ordered In0.5Al0.5P [P-4m2] by PBE => average electron effective mass 0.15 m_0
TaLi7O6 [R3] by r²SCAN (remark: doubtful) => average electron effective mass 2.68 m_0
Ti2N2O [Cmc2_1], [100]–[001] shear strain: +2.4% by PBE => average electron effective mass 0.95 m_0
GeBiSbS4 [R3m] by LDA (remark: doubtful: the gap is so narrow that the bands may be inverted) => average electron effective mass 0.18 m_0
ordered Ga0.75Al0.25P0.875As0.125 [P3m1] by PBEsol+D3(BJ) => average electron effective mass 0.29 m_0
AgLiCl2 [R-3m] by PBEsol => average electron effective mass 0.55 m_0
AlScO3 [R-3c] by PBEsol => average electron effective mass 2.10 m_0
Bi2Te2Se, sheet by PBE+D3 => average electron effective mass 0.09 m_0
thortveitite-type V2Zn2O7, (010) biaxial strain, ε = +3% by AM05+U => average electron effective mass 1.30 m_0
ordered W0.75Mo0.25Te2 [Pmm2] by GLLB-SC (remark: doubtful) => average electron effective mass 0.46 m_0
β-quartz GeO2 by PBEsol => average electron effective mass 0.39 m_0
Cs2SiCl3I3 [R3m] by PBE => average electron effective mass 0.39 m_0
Cd4Pb2S3Se3 [P3m1] by rSCAN (remark: doubtful) => average electron effective mass 0.71 m_0
ordered ZnSn0.5Ge0.5O3 [R3], +1.6% biaxial strain in (0001), no Poisson relaxation by PBEsol => average electron effective mass 0.18 m_0
NbTaScYO8 [P2], -2.4% uniaxial strain parallel to [001] by PBEsol => average electron effective mass 2.16 m_0
Na2TaNbO6 [P4/mmm], -3% biaxial strain in the (001) plane by PBE (remark: doubtful) => average electron effective mass 0.37 m_0